First-principles data

Q: What does PET-OMat-S (machine-learned potential) give for ReFe9 in P-6m2 (remark: without LO-TO splitting)?
A: The highest-frequency Γ mode without LO–TO splitting is 262 1/cm.

Q: What does PET-OMat-S (machine-learned potential) give for ZrTi4N5 in R-3m (+2% uniaxial strain along [0001])?
A: The E(ε) − E(0) is 4.161 meV per atom and the longitudinal stress in uniaxial tension (+) or compression (−) is 6.675 GPa.

Task: estimate the PBE result for W6MoN7 in Cm.
Answer: D(E) averaged from about 0.4 eV below to about 0.4 eV above E_F 0.529 states/eV per atom

Q: What does optB86b-vdW give for SeS in C2 (C2 chemical order, 100% hetero-pairs) (remark: doubtful: it includes the strain energy of another functional's geometry)?
A: The heat of formation is -0.02 eV per atom.

Q: What does PBE give for MnP-type NiSi in Pnma ((001) biaxial strain, ε_∥ = -3%, ε_⊥ = 0) (remark: doubtful)?
A: The E(ε) − E(0) is 30.77 meV per atom.

Q: What does MACE-MPA-0 (machine-learned potential) give for a sheet of TiSSe?
A: The heat of formation is -1.21 eV per atom.

Task: estimate the GFN1-xTB (tight binding) result for wurtzite BP (+3% uniaxial strain parallel to [11-20]).
Answer: lowest zone-center optical phonon frequency (negative if imaginary) 189.5 1/cm

Task: estimate the PET-MAD-S 1.6 (machine-learned potential) result for YSc2Al2N5 in I4mm.
Answer: volume per atom 11.2 Å³/atom

Q: What does PBEsol give for CsGeClI2 in P4/mmm (remark: without LO-TO splitting)?
A: The highest-frequency Γ mode without LO–TO splitting is 79 1/cm.

Q: What does LAK give for GaAl2B3N6 in P3m1 (at a pressure of 2 GPa)?
A: The D(E) averaged from about 0.4 eV below to about 0.4 eV above E_F is 0.033 states/eV per atom.

Task: estimate the PBE result for CoMnAs2 in Pmn21 (at a pressure of 16 GPa).
Answer: length of lattice vector a 3.286 Å, cell parameter along the b axis 5.282 Å, c-axis length 5.810 Å, density ρ 8.687 g cm⁻³, average nearest-neighbor distance ⟨d_NN⟩ 2.292 Å and shortest Co nearest-neighbour distance 2.297 Å

Task: estimate the RPBE result for Na2LiS3 in Amm2 ((001) biaxial strain, ε_∥ = +2%, ε_⊥ = 0).
Answer: m_e* 0.38 m0

Task: estimate the PBE result for Ag2Hg in I4/mmm.
Answer: calculated electronic band gap 0.00 eV

Q: What does rev-vdW-DF2 give for a sheet of GeSb2Te4 (remark: doubtful)?
A: The ionization energy is 4.48 eV.

Q: What does LDA give for InAlSb2 in P3m1 (+1% uniaxial strain along [11-20])?
A: The volume per atom is 31.1 Å³/atom.

Task: estimate the PET-OMat-S+D3(BJ) (machine-learned potential) result for ZrGeSi4N8 in Pm (+3% uniaxial strain parallel to [001]).
Answer: volume per atom 11.9 Å³/atom